Compound; System; Functional; Remark; Result
a-InGaZnO4 (low density, 5.53 g/cc); "Ga atom (neighbours O at 1.85, 1.86, 1.93, 2.01 and 2.18 Å; nearest metal Zn at 2.77 Å; 3.26 Å from the defect) at interstitial H (charge 0; as H on metal; nearest metals Zn at 1.8 Å, Zn at 1.8 Å, Zn at 2.8 Å, Ga at 3.1 Å and Ga at 3.1 Å)"; HSE06 on r2SCAN geometries; "a learned potential made the glass; the structure isn't a minimum in HSE06; this method's Ga and In couplings were 30 to 70% too small in two measured radicals; the isotropic part lacks core polarization; this form is never the stable one in HSE06"; "Ga-69 isotropic HFCC -33.7 MHz; principal value of A(⁶⁹Ga) with the smallest magnitude -32.0 MHz; principal ⁶⁹Ga hyperfine coupling constant of intermediate magnitude -34.0 MHz; largest-magnitude principal component of the gallium-69 hyperfine interaction -34.9 MHz"
α-cristobalite SiO2(101) with 4.9 single silanols per nm²; "C atom (in C8H14HfNO; bonded to 3 H and O) of the adsorbed product of the step O-Hf(C5H5)(NMe2)2* + MeOH → O-Hf(C5H5)(NMe2)(OMe)* + HNMe2 (earlier: HfCp(NMe2)3 binds at O-H and loses NMe2 as HNMe2), coverage 0.61 per nm²"; HSE06 ΔSCF on r2SCAN+rVV10 geometries; "its lab check passed, but had no case like this; the product may have lower forms"; C 1s binding energy (referenced to the vacuum level of the adsorbate-free surface, calibrated to one measured line) 292.00 eV
Si(001)-(2×1) with SB steps having rebonded edges and H passivation away from the reaction site; reaction SiH3CH3(g) → SiH3* + CH3* (dissociative adsorption) at two neighbouring rebonded atoms at a step's foot (bare Si and bare Si), cell cross-section 4.73 nm² parallel to the surface; RPBE//r2SCAN+rVV10; r2SCAN+rVV10 missed its lab check on barriers; "E_a from the adsorbed state 0.93 eV; E_TS − E(separated reactants) 1.11 eV; E_a,rev 3.10 eV; overall energy barrier (largest rise from any state to a later one) 1.11 eV"
corundum (aluminum oxide); Hf_Al defect, charge 0, spin 1/2, about C3 symmetry, nucleus: Hf with 6 O at 2.02 to 2.17 Å, part of the defect and with the most spin; DFT-HSE06; "hardly checked against measurements for such a metal; the orbital term is left out, and may be large; the isotropic part lacks core polarization"; "Hf-177 isotropic HFCC 81.1 MHz; b(¹⁷⁷Hf) in A∥ = a + 2b 18.6 MHz"